Calculated properties

When Si3C2Ge in Cmc21 (at 16 GPa) is calculated with PBE+rVV10L (remark: doubtful), the DOS near EF (about ±0.4 eV) is 0.212 states/eV per atom.
We ran GFN1-xTB (tight binding) on CoNb3S6 in P6322 (+1.5% biaxial strain in the (0001) plane) and found that its DOS near EF (about ±0.4 eV) is 0.871 states/eV per atom, its E_strained − E_unstrained is 3.327 meV per atom and its mean in-plane stress σ∥ (positive = tensile) is 1.913 GPa.
We ran r2SCAN meta-GGA on GePdPtSi in Pm (-1.2% uniaxial strain along [001]) and found that its DOS near EF (about ±0.4 eV) is 0.249 states/eV per atom, its E_strained − E_unstrained is 1.263 meV per atom and its stress along the uniaxial loading direction (positive for tension) is -2.214 GPa.
When VW3Ge4Si4 in Imm2 (at 7.5 GPa) is calculated with RPBE, the DOS near EF (about ±0.4 eV) is 0.273 states/eV per atom.